We ran r2SCAN meta-GGA on Ca2RhZn [Amm2] and found that its avg. Bader vol. (Ca) is 15.7 Å³, its avg. Bader vol. (Rh) is 36.3 Å³ and its avg. Bader vol. (Zn) is 28.3 Å³.
When NpKH₂Br₈ [P1̄] is calculated with r²SCAN+rVV10, the avg. Bader vol. (K) is 23.2 Å³, the avg. Bader vol. (Np) is 18.3 Å³, the avg. Bader vol. (H) is 5.2 Å³ and the avg. Bader vol. (Br) is 39.7 Å³.
When N₆H₁₅Ta₂Cl₇ [Cmcm] is calculated with r²SCAN+rVV10, the avg. Bader vol. (Ta) is 10.4 Å³, the avg. Bader vol. (N) is 15.5 Å³, the avg. Bader vol. (H) is 3.5 Å³ and the avg. Bader vol. (Cl) is 33.0 Å³.
When TiSbP₃O₁₂ [R3c] is calculated with r2SCAN meta-GGA, the avg. Bader vol. (Ti) is 6.7 Å³, the avg. Bader vol. (Sb) is 8.3 Å³, the avg. Bader vol. (P) is 2.8 Å³ and the avg. Bader vol. (O) is 16.1 Å³.
When IrSe2F [P3m1] is calculated with r²SCAN+rVV10, the avg. Bader vol. (Ir) is 18.6 Å³, the avg. Bader vol. (Se) is 21.7 Å³ and the avg. Bader vol. (F) is 17.4 Å³.
When Pd₁₂Sr₂Ge₇ [P6̄] is calculated with r2SCAN meta-GGA, the avg. Bader vol. (Sr) is 17.3 Å³, the avg. Bader vol. (Pd) is 17.9 Å³ and the avg. Bader vol. (Ge) is 15.4 Å³.
We ran r2SCAN meta-GGA on Cu₂YLiAs₂ [P3̄m1] and found that its avg. Bader vol. (Li) is 3.3 Å³, its avg. Bader vol. (Y) is 15.3 Å³, its avg. Bader vol. (Cu) is 14.8 Å³ and its avg. Bader vol. (As) is 25.1 Å³.
When Ga₆InMg [Pmm2] is calculated with r2SCAN meta-GGA, the avg. Bader vol. (Mg) is 8.2 Å³, the avg. Bader vol. (In) is 23.8 Å³ and the avg. Bader vol. (Ga) is 21.0 Å³.
We ran r2SCAN meta-GGA on Al₃MoV₁₂ [Pmmm] and found that its avg. Bader vol. (V) is 12.9 Å³, its avg. Bader vol. (Mo) is 20.3 Å³ and its avg. Bader vol. (Al) is 14.7 Å³.
We ran r2SCAN meta-GGA on BaO3 [Aea2] and found that its avg. Bader vol. (Ba) is 24.8 Å³ and its avg. Bader vol. (O) is 14.1 Å³.
We ran r2SCAN meta-GGA on Co₂Mn₃ [R3̄m] and found that its avg. Bader vol. (Mn) is 11.8 Å³ and its avg. Bader vol. (Co) is 13.1 Å³.
We ran r²SCAN+U on Rb2La2PuO6 [C2/m] and found that its avg. Bader vol. (Rb) is 27.1 Å³, its avg. Bader vol. (La) is 19.9 Å³, its avg. Bader vol. (Pu) is 17.1 Å³ and its avg. Bader vol. (O) is 17.9 Å³.
When RhRb₃F₇ [Cm] is calculated with r2SCAN meta-GGA, the avg. Bader vol. (Rb) is 26.9 Å³, the avg. Bader vol. (Rh) is 10.5 Å³ and the avg. Bader vol. (F) is 16.4 Å³.
We ran r2SCAN meta-GGA on AlFeCo₂ [P4/mmm] and found that its avg. Bader vol. (Co) is 14.7 Å³, its avg. Bader vol. (Fe) is 10.6 Å³ and its avg. Bader vol. (Al) is 5.6 Å³.
When Ba₄P₂I [R3̄m] is calculated with r²SCAN+rVV10, the avg. Bader vol. (Ba) is 41.9 Å³, the avg. Bader vol. (P) is 45.0 Å³ and the avg. Bader vol. (I) is 54.2 Å³.
When InMnCu₂S₄ [I4̄2m] is calculated with r2SCAN meta-GGA, the avg. Bader vol. (Cu) is 13.6 Å³, the avg. Bader vol. (Mn) is 13.3 Å³, the avg. Bader vol. (In) is 18.4 Å³ and the avg. Bader vol. (S) is 25.4 Å³.
We ran r2SCAN meta-GGA on Sn₃IrRh₂Sc₃ [P6̄2m] and found that its avg. Bader vol. (Sc) is 11.1 Å³, its avg. Bader vol. (Rh) is 24.7 Å³, its avg. Bader vol. (Ir) is 23.1 Å³ and its avg. Bader vol. (Sn) is 21.4 Å³.
We ran r2SCAN meta-GGA on SnGa₅Ac₃O₁₄ [P321] and found that its avg. Bader vol. (Ga) is 8.6 Å³, its avg. Bader vol. (Ac) is 22.0 Å³, its avg. Bader vol. (Sn) is 9.8 Å³ and its avg. Bader vol. (O) is 14.5 Å³.
We ran r²SCAN+rVV10 on EuNa₄Si₂Se₆ [C2] and found that its avg. Bader vol. (Na) is 9.7 Å³, its avg. Bader vol. (Eu) is 21.3 Å³, its avg. Bader vol. (Si) is 10.8 Å³ and its avg. Bader vol. (Se) is 39.8 Å³.
We ran r²SCAN+rVV10 on SnIn₂BiSe₄ [P2/m] and found that its avg. Bader vol. (Bi) is 24.8 Å³, its avg. Bader vol. (In) is 22.9 Å³, its avg. Bader vol. (Sn) is 23.5 Å³ and its avg. Bader vol. (Se) is 29.9 Å³.
When C₈H₁₄Cl₅InN₆O₃ [P1̄] is calculated with r²SCAN+rVV10, the avg. Bader vol. (In) is 13.4 Å³, the avg. Bader vol. (C) is 7.3 Å³, the avg. Bader vol. (O) is 17.0 Å³, the avg. Bader vol. (N) is 14.0 Å³, the avg. Bader vol. (H) is 3.4 Å³ and the avg. Bader vol. (Cl) is 31.9 Å³.
We ran r2SCAN meta-GGA on Gd3IO8 [Cmcm] and found that its avg. Bader vol. (Gd) is 14.4 Å³, its avg. Bader vol. (I) is 8.2 Å³ and its avg. Bader vol. (O) is 12.8 Å³.
When MnGeF₆ [Fm3̄m] is calculated with r²SCAN+U, the avg. Bader vol. (Mn) is 9.9 Å³, the avg. Bader vol. (Ge) is 5.4 Å³ and the avg. Bader vol. (F) is 15.4 Å³.
We ran r2SCAN meta-GGA on YAgHg2F8 [I422] and found that its avg. Bader vol. (Ag) is 18.5 Å³, its avg. Bader vol. (Y) is 12.0 Å³, its avg. Bader vol. (Hg) is 17.7 Å³ and its avg. Bader vol. (F) is 13.3 Å³.